Calculated properties

Task: estimate the HSE06 hybrid DFT result for Na2InYI6 [R3].
Answer: volumetric mass density 3.979 g cm⁻³, mean distance to the closest neighbouring atom 3.113 angstrom, lattice constant a 8.098 angstrom, unit-cell edge length c 22.29 angstrom and ⟨d⟩ from the Y site to its 6 NNs 3.041 angstrom

Q: What does r2SCAN meta-GGA give for ScSeF [P63/mmc, #194]?
A: The volumetric mass density is 4.967 g cm⁻³, the mean distance to the closest neighbouring atom is 2.420 angstrom, the lattice constant a is 3.760 angstrom, the unit-cell edge length c is 7.806 angstrom and the ⟨d⟩ from the Sc site to its 3 NNs is 2.171 angstrom.

Task: estimate the DFT (PBEsol) result for Ag2ZnCl4 [I-42m].
Answer: volumetric mass density 3.782 g cm⁻³, mean distance to the closest neighbouring atom 2.345 angstrom, lattice constant a 5.968 angstrom, unit-cell edge length c 10.43 angstrom and ⟨d⟩ from the Ag site to its 4 NNs 2.545 angstrom

Task: estimate the DFT (PBEsol) result for TaWMo2C4 [P2/m, #10].
Answer: volumetric mass density 12.10 g cm⁻³, mean distance to the closest neighbouring atom 2.176 angstrom, lattice constant a 5.333 angstrom, cell parameter along the b axis 3.091 angstrom, unit-cell edge length c 5.345 angstrom and conventional-cell β 109.5 degrees

Task: estimate the r2SCAN meta-GGA result for W2Ti2GeSi7 [P4mm, #99].
Answer: volumetric mass density 7.298 g cm⁻³, mean distance to the closest neighbouring atom 2.628 angstrom, lattice constant a 3.211 angstrom, unit-cell edge length c 16.17 angstrom and ⟨d⟩ from the Ti site to its 10 NNs 2.665 angstrom

Q: What does r2SCAN meta-GGA give for PdRuGe [P63/mmc]?
A: The volumetric mass density is 10.85 g cm⁻³, the mean distance to the closest neighbouring atom is 2.549 angstrom, the lattice constant a is 4.279 angstrom, the unit-cell edge length c is 5.409 angstrom and the ⟨d⟩ from the Ru site to its 10 NNs is 2.690 angstrom.

Task: estimate the r2SCAN meta-GGA result for FeSi [Pm-3m] (+1% biaxial strain in the (001) plane).
Answer: volumetric mass density 6.777 g cm⁻³, mean distance to the closest neighbouring atom 2.373 angstrom, shortest bond length from Si to its first coordination sphere 2.373 angstrom, maximum distance from Si to its first-shell neighbors 2.373 angstrom and out-of-plane strain normal to (001) -0.533 %
Experiment gives unstrained FeSi (fersilicite, P213) a density of 5.95 g/cm³.

Q: What does r2SCAN meta-GGA give for NbNi6Si [P-6m2]?
A: The volumetric mass density is 8.732 g cm⁻³, the mean distance to the closest neighbouring atom is 2.476 angstrom, the lattice constant a is 5.030 angstrom, the unit-cell edge length c is 4.107 angstrom and the ⟨d⟩ from the Si site to its 12 NNs is 2.512 angstrom.